First-principles data

Formula	System	Theory	Remark	¹⁷O quadrupolar coupling constant C_Q [MHz]
low-density amorphous structure of InGaZnO4 at 5.53 grams per cubic centimetre	O atom (bonded to 1 In, 1 Ga and 2 Zn; 2.30 Å from the defect) at an O vacancy (charge +2; the missing O was bonded to 3 Ga and 1 Zn; nearest metals Ga at 2.1 Å, Zn at 2.3 Å, Ga at 2.4 Å, Ga at 2.4 Å and Ga at 3.1 Å)	HSE06 on r2SCAN geometries	such values missed their lab check; a learned potential made the glass; the sign means little, as η is near 1	2.27